Crystal	Symmetry	Theory	Result
Cs3K3HgCl8	R-3m	r2SCAN+rVV10	volume 36 Å³ per atom
Cs2Mg3Te4	Ibam	r2SCAN+rVV10	volume 37 Å³ per atom
CaLaBi6	P4/mmm	r2SCAN+rVV10	mean Bader charge (Ca) 1.38 e; mean Bader charge (La) 1.43 e; mean Bader charge (Bi) -0.47 e
InI2Br	P1	r2SCAN+rVV10 shifted to the HSE06 gap	refractive index at 589 nm (at 54° from c) 2.31; refractive index at 589 nm (at 25° from a) 2.37; refractive index at 589 nm (at 34° from b) 2.39
K3BiTa2O9	P-3m1	r2SCAN	quadrupole coupling size (Ta) 78.8 MHz; highest NQR line (Ta) 16.9 MHz
Sr2Ni2ZrS5	C2/m	r2SCAN	elastic constant (C44) 30.3 GPa; elastic constant (C55) 29.6 GPa; elastic constant (C66) 49.1 GPa; elastic constant (C15) -0.3 GPa; elastic constant (C25) -4.2 GPa; elastic constant (C35) -6.8 GPa
Zr2Pd9Ge	P4/mmm	r2SCAN	mean Bader charge (Zr) 1.82 e; mean Bader charge (Pd) -0.45 e; mean Bader charge (Ge) 0.43 e
RbMnIO6	P312	HSE06	computed least direct gap 4.15 eV; computed band gap with spin-orbit coupling 4.10 eV
SrPd8Ga4	I4/mmm	r2SCAN	mean Bader basin volume (Sr) 16.4 Å³; mean Bader basin volume (Pd) 17.8 Å³; mean Bader basin volume (Ga) 12.7 Å³
KTlBa2F8	P2/m	r2SCAN + spin-orbit coupling	valence spin splitting 0.00 meV; valence spin splitting coefficient α 0.00 eV Å; conduction spin splitting 0.00 meV; conduction spin splitting coefficient α 0.00 eV Å
Ti3IrGa2	C2/c	r2SCAN	plasma frequency 2.21 eV; rms Fermi velocity 1.98 ×10⁵ m/s; resistivity times mean free path 22.8 ×10⁻¹⁶ Ω m²; lowest plasma frequency 2.08 eV; highest plasma frequency 2.27 eV; resistivity times mean free path along best axis 21.9 ×10⁻¹⁶ Ω m²
tetragonal Lu2Ge2O7	-	r2SCAN	electrons per atom (filled shells, Ge 4p) 1.0; band centre from the valence band top (filled shells, Ge 4p) -3.73 eV; electrons per atom (filled shells, O 2p) 5.0; band centre from the valence band top (filled shells, O 2p) -2.03 eV